DFT-r2SCAN predicts that Ba<sub>3</sub>TaO<sub>4</sub>(AsO<sub>4</sub>) (R3m, #160) has a density of 6.10 g/cm³, an energy above competing phases of 37 meV/atom and a cohesive energy of 5.92 eV/atom. DFT-r2SCAN predicts that Ba3Fe2RuO9 (P-3m1) has a density of 6.71 g/cm³ and a cohesive energy of 5.35 eV/atom. DFT-r2SCAN predicts that NaCuF<sub>6</sub> (R-3, #148) has a density of 3.33 g/cm³, an energy above competing phases of 70 meV/atom and a cohesive energy of 2.83 eV/atom. r²SCAN+rVV10 predicts that BaFe<sub>2</sub>O<sub>4</sub> (P6<sub>3</sub>22, #182) has a density of 4.70 g/cm³, an energy above competing phases of 18 meV/atom and a cohesive energy of 5.53 eV/atom. Experimentally, BaFe2O4 (hexagonal, P63/mmc) has a density of 4.78 g/cm³ (298 K, X-ray). DFT-PBE predicts that LaIrGa<sub>2</sub> (Cmcm, #63) (no spin) has a density of 9.51 g/cm³, a cohesive energy of 4.91 eV/atom and a states at Fermi level of 0.67 per eV per atom. DFT-r2SCAN gives Bi2NiMnO6 (P21/c) a density of 9.07 g/cm³, an energy above competing phases of 27 meV/atom and a cohesive energy of 4.44 eV/atom. r²SCAN+rVV10 gives Na2LiGdBr6 (R3) a density of 3.99 g/cm³, an energy above competing phases of 23 meV/atom and a cohesive energy of 3.60 eV/atom. r²SCAN+rVV10 gives HgVO<sub>3</sub> (P-1, #2) a density of 7.09 g/cm³, an energy above competing phases of -22 meV/atom and a cohesive energy of 4.76 eV/atom.